Simulation summary

compound; symmetry; case; theory; remark; result
gaseous W(CH3)3Br2; -; -; ωB97X-D3(BJ); -; μ_tot 0.49 D
bare, distorted (100) surface of cubic TaN; -; "C atom (bonded to N and 3 C; one of 2 alike) of intact adsorbed W(NtBu)2(NMe2)2, coverage 0.65 per nm²"; r2SCAN ΔSCF on r2SCAN+rVV10 geometries; "not checked against measurements; the thin slab distorts; the surface is metastable, as it has a lower form; the slab is probably too thin, so it may be 0.4 eV off; at best metastable, as a reacted form is lower; a bond of the surface opens; the hole is probably overscreened in this small cell; a charge-transfer final state, so the main line may lie higher"; "core-level C 1s binding-energy shift (relative to C bonded to N and 3 C in gaseous W(NtBu)2(NMe2)2, after adding the adsorbate-free surface's work function) -0.90 eV; final-state (screening) part of the C 1s shift (relative to C bonded to N and 3 C in gaseous W(NtBu)2(NMe2)2, after adding the adsorbate-free surface's work function) -1.35 eV"
surface-hydroxylated m-HfO2(001) (7.6 OH_br/nm²); -; reacted hexafluoroacetylacetone (enol) (split into C5HF6O2 (on Hf) and H (on O)), coverage 0.95 per nm²; r2SCAN on r2SCAN+rVV10 geometries; other products may be lower; vacuum-level shift upon adsorption (vs. the adsorbate-free surface) 0.35 eV
monoclinic HfO2(001) film on an amorphous SiO2 substrate; -; "Si atom (bonded to 3 O at 1.63 to 1.66 Å and 1 Si at 2.47 Å; 1.4 Å from the defect's centre; 5.7 Å into the amorphous SiO2 from the interface) at an O vacancy (charge 0; 4.9 Å into the amorphous SiO2 from the interface) in a stack"; HSE06; one small model of the interface; IAO partial charge on Si in the ground state 1.43 e
amorphous In-Ga-Zn oxide (In:Ga:Zn = 3:2:1); -; O atom (bonded to 1 In, 1 Ga and 1 Zn at 1.82 to 2.07 Å), defect-free, quenched sample 7; LAK on r2SCAN geometries; "such values missed their lab check; a learned potential made the glass"; ¹⁷O quadrupolar coupling constant C_Q 5.63 MHz
TiO2:Nd,Ta (rutile, 1 Nd_Ti + 1 Ta_Ti in 16 f.u.); -; lowest arrangement found, stress-free, space group Cm, the ideal rutile cell's axes a ≤ b; r2SCAN+rVV10; "not checked against measurements; the rutile cell is partly reconstructed; the rutile cell can't hold a distortion that may lower it; the cell is polar, so this may be a frozen ferroelectric's response; undoped rutile TiO2 comes out much too soft; includes local shifts around the defects"; polarization P from ionic displacements and formal charges 13.0 μC cm⁻²
AlHI on Al-terminated NiAl(100); -; -; rev-vdW-DF2; some starts fell apart, so it may be short-lived; "net Bader charge of the adsorbate -0.70 e; Δφ on adsorption at 1.0 nm² per adsorbate 0.75 eV; upper end of the adsorbate's harmonic vibrational spectrum 1453 cm⁻¹"
α-cristobalite SiO2(101) with 4.9 single silanols per nm²; -; band of the B-O stretch of O bonded to B and Si (one mode per cell) at the reacting site after the step O-H* + BCl3 → O-BCl2* + HCl, 1.6 nm² cell; rev-vdW-DF2; "not checked against measurements; the product may have lower forms"; IR intensity per cell with the field normal to the surface 380 km/mol
the reaction SiCl2N(C(CH3)(NCH3))(CH3)* → SiClN(C(CH3)(NCH3))(CH3)* + Cl* on Co/Si-terminated CoSi2(110); -; -; rev-vdW-DF2; not checked against measurements; ΔE of reaction with adsorbates at infinite separation 0.06 eV
GaN; -; sulfur–iron complex (S(N)–Fe(Ga)), charge 0, spin 2, about Cs symmetry, nucleus: Ga with 4 N at 1.92 to 1.97 Å, 2.88 Å from the atom with the most spin, mean of 2 alike; DD-PBE0 on HSE06 geometries; the isotropic part lacks core polarization; "gallium-69 contact hyperfine constant 4.55 MHz; anisotropic part (A∥ − a_iso)/2 of the ⁶⁹Ga hyperfine interaction 0.69 MHz"
Mo2C; Pbcn, #60; interstitial fluorine atom (F(i)), most stable site, F next to 3 Mo and 1 C; r2SCAN; -; "F vibrational energy ħω (lowest of three modes, frozen host lattice) 12 meV; F vibrational energy ħω (middle of three modes, frozen host lattice) 17 meV; highest F vibrational frequency ħω in the rigid-lattice approximation 78 meV"
amorphous C96H54 (a-C:H, [H] = 36 at.%); -; reaction C-C + HBr → C-Br + H-C of one molecule with one C-C bond, at one 1.58 Å bond picked as typical, with the attacked C bonded to 2 H and 2 C, and the leaving C to 1 H and 3 C at angles of 101°, 106° and 113° to the bond; r2SCAN+rVV10; "this method missed its lab check on reaction energies; the glass is a bond-switching model"; ΔEr with respect to the isolated gas molecule and the empty glass host (exothermic if < 0) -0.10 eV
GaAs; -; beryllium–arsenic complex (Be(Ga)–As(Ga)), charge 0, spin 1/2, about Cs symmetry, nucleus: As with 4 As at 2.52 to 2.58 Å, part of the defect, 2.58 Å from the atom with the most spin; r2SCAN on HSE06 geometries; "the isotropic part lacks core polarization; in a test radical the isotropic part was over 25% off the all-electron value"; "isotropic part of the ⁷⁵As hyperfine interaction 2696 MHz; ⁷⁵As dipolar hyperfine coupling A_dip (A∥ = A_iso + 2A_dip) 3.81 MHz"
(0001) face of wurtzite-structure ZnO after hydroxylation, carrying 5.6 OH bridges per nm²; -; "C atom (in C10H14InO4; bonded to H and 2 C; one of 2 alike) of the adsorbed product of the step O-H* + In(acac)3 → O-In(acac)2* + Hacac, coverage 0.92 per nm²"; HSE06 ΔSCF on r2SCAN+rVV10 geometries; "not checked against measurements; the slab has an unscreened polarization field; the product may have lower forms"; core-level C 1s binding-energy shift (relative to C bonded to H and 2 C in gaseous In(acac)3) -1.43 eV
single W atom adsorbed at the B step edge (triangular microfacet) of Ag(111); -; -; PBEsol; "the same calculation in r2SCAN+rVV10 missed its lab check on barriers; the adatom is metastable, as it's lower once it enters or rearranges the surface; it may sink or react before it hops"; "upper-terrace diffusion barrier (hopping) 0.018 eV; diffusion barrier for hopping along the lower step edge 0.387 eV; E_hop for descent over the step (from the upper edge) 0.603 eV; step-edge (Ehrlich–Schwoebel) barrier for interlayer hopping, descent saddle minus terrace saddle 0.579 eV; step-edge exchange barrier for downward transport, referenced to the adatom at the upper edge 0.000 eV; ESB for descent by exchange (descent transition state relative to terrace transition state) -0.024 eV"
regular O atom near the interface of SiO2 on Si0.75Ge0.25(001) strained to Si; -; 0.5 Å into the amorphous SiO2 from interface 1, total charge +1, reaction: H in a bond of the channel → H on the interface's O; HISS; "one path at one site in one model; the reactants have a lower arrangement; not checked against measurements"; "barrier for the forward reaction 1.60 eV; ΔE_rxn 0.11 eV"